triclinic C8H14O4 (P1) (-0.5% (010) biaxial strain) was studied in rVV10, where its maximum distance from C to its first-shell neighbors equals 1.542 Å.

Within r2SCAN+D3(BJ), triclinic C10H11NTe (P-1) (pressure: 2 GPa) is found to have a maximum distance from C to its first-shell neighbors of 1.412 Å and a relative volume variation of -11.47 %.

Within HSE06+D3, orthorhombic C2HCl5 (Pnma) (pressure: 2 GPa) is found to have a maximum distance from C to its first-shell neighbors of 1.539 Å and a relative volume variation of -16.44 %.

Within r2SCAN+D3(BJ), triclinic C5H13N3O3 (P-1) (+1% (001) biaxial strain) is found to have a maximum distance from C to its first-shell neighbors of 1.317 Å and a strain component in the direction normal to (001) of -0.415 %.

Within HSE06+D3, orthorhombic C5H3I2N (Fmm2) (uniaxial [100] strain of -0.75%) is found to have a maximum distance from C to its first-shell neighbors of 1.386 Å and a mean strain normal to the load axis of 0.044 %.

orthorhombic CBr2Se4 (Pna21) was studied in HSE06+D3, where its maximum distance from C to its first-shell neighbors equals 1.849 Å.

monoclinic Zr3W3C5 (Cm) (+1% (001) biaxial strain) was studied in DFT (r2SCAN), where its maximum distance from C to its first-shell neighbors equals 2.378 Å and its strain component in the direction normal to (001) equals -0.641 %.

Within HSE06+D3, C4H5N3O2 (P1) (+2% uniaxial strain along [010]) is found to have a maximum distance from C to its first-shell neighbors of 1.412 Å and a mean strain normal to the load axis of -0.300 %.